Simulation summary

According to r2SCAN-L, O substituting for F in elpasolite-type K2LiFeF6 in Fm-3m (1 in 24) has a total magnetization of the cell of 19 μB and a largest atomic spin magnetic moment of 4.133 μB.
According to r2SCAN+rVV10, La substituting for Sr in Sr2CoB2O6 in C2/m (1 in 6) (remark: not the ground state) has a total magnetization of the cell of 8 μB and a largest atomic spin magnetic moment of 2.464 μB.